Formula, Space group, Case, Theory, Remark, Result, measured
SiClF3 (chlorotrifluorosilane), #36, (350) face, r2SCAN+rVV10, -, surface energy 0.10 J/m2, -
Ba4FeNbO8, P21/c, -, r2SCAN+U, the magnetic order is undecided, largest atomic moment 3.69 μB; magnetisation 0.12 T; lead of parallel spins over the best other order 0.0 meV per magnetic atom, -
pyrochlore yttrium ruthenate, -, -, r²SCAN, -, calculated least direct gap 0.34 eV, -
Tl2Sr2O5, #46, -, HSE06, -, calculated band gap 0.36 eV, -
Li2Fe(CO3)2, #14, -, r²SCAN, -, density 2.23 g/cm³; energy above competing phases 69 meV/atom; cohesive energy 5.35 eV/atom, -
Ge2Se3, R-3m, -, r2SCAN+rVV10, -, shear modulus 13 GPa; Young's modulus 34 GPa, "Ge2Se3 (amorphous): shear modulus 8.86 GPa (glass, listed for glass transition range)"